{"compound": "SrH2PbO2BrCl", "space_group": "No. 8", "system": "uniaxial [100] strain of +1%", "method": "DFT-PBEsol", "remark": "without LO-TO splitting", "maximum zone-center phonon frequency (no LO-TO splitting) [1/cm]": 3613}
{"compound": "PdNiGe", "space_group": "No. 129", "method": "rev-vdW-DF2", "remark": "without LO-TO splitting", "maximum zone-center phonon frequency (no LO-TO splitting) [1/cm]": 283}
{"compound": "ZrSnSe4", "space_group": "No. 12", "method": "r2SCAN+rVV10", "remark": "without LO-TO splitting", "maximum zone-center phonon frequency (no LO-TO splitting) [1/cm]": 251}
{"compound": "Pd2Tl3", "space_group": "No. 164", "method": "DFT-PBEsol", "remark": "without LO-TO splitting", "maximum zone-center phonon frequency (no LO-TO splitting) [1/cm]": 148}